Simulation summary

the gas-phase addition pathway from WOCl$_{4}$ + NH$_{3}$ to W(NH$_{2}$)(OH)Cl$_{4}$ was studied in ωB97X-D3(BJ), where its H-N distance (broken bond, in the product) equals 3.77 Å, its H-N Mayer bond order (broken bond, in the product) equals 0.00, its W-N distance (new bond in the product) equals 1.93 Å, its W-N Mayer bond order (new bond in the product) equals 1.32, its H-O distance (new bond in the product) equals 0.97 Å and its H-O Mayer bond order (new bond in the product) equals 0.92.

Pd on C's site in 4H-SiC (P63mc) (4H polytype, hexagonal (h) C site, charge +2) was studied in PBEsol (partly with r2SCAN force constants) + T-matrix (remark: not checked against measurements; the defect's scattering is probably a little low; a weak resonance can come from the cell's size; from a small supercell, whose images affect the defect strongly), where its resonant phonon-scattering frequency equals 1.9 THz.

The $\mathrm{C_{i}}$ defect in 2H-molybdenum diselenide (using elemental reference phases for the atomic chemical potentials) was studied in rev-vdW-DF2 with HSE06 band edges (remark: a lower state may be missing; not checked against measurements), where its formation energy with Fermi level in mid gap equals 3.37 eV and its most stable charge with Fermi level in mid gap equals 0.00 e.

Within r2SCAN+rVV10//rev-vdW-DF2, Rh(CH$_{2}$CHCH$_{2}$)$_{3}$* dissociation to Rh(CH$_{2}$CHCH$_{2}$)$_{2}$(CH$_{2}$CHCH)* + H* on NH/Rh(111) with 5.7 NH species/nm² (slab cell with a surface area of 1.57 nm²) (remark: the same calculation in rev-vdW-DF2 missed its lab check on clean surfaces' barriers; the barrier may be too low, as DFT didn't follow the whole path; any barrier to entering the layer is left out; DFT didn't follow the whole path; the slab's lower magnetic state isn't used) is found to have an energy of the transition state relative to the gas-phase reactant of -0.21 eV.